Al-doped Si(001) with +2% applied strain in Sb ambient (Δμ_Sb = −0.2 eV) was studied in LDA, where its surface formation energy equals 0.628 J m⁻², its Δμ at which the surface clears equals -0.942 eV, its mean surface stress equals 0.253 N/m and its distance in chemical potential to a phase boundary equals 0.73 eV.